AgInTe2 in I-42d, temperature: 600, bands: hse06, carriers: holes, doping: 19; r2SCAN's bands fitted to HSE06's (with spin-orbit coupling); band gap of the bands used, in HSE06 with spin-orbit coupling: 0.75 eV
hexagonal GST124 in R-3m; r2SCAN; density: 6.12 g/cm³; energy above competing phases: 18 meV/atom; cohesive energy: 2.68 eV/atom [observed: density = 6.467 g/cm³ (stable, layered, calculated from lattice parameters)]
CdMn5Al4As4Se6 in Pm; r2SCAN; largest atomic moment: 4.25 μB; magnetisation: 0.00 T; lead of parallel spins over the best other order: -120 meV per magnetic atom
orthorhombic sodium fluoroborate; HSE06; calculated least direct gap: 10.61 eV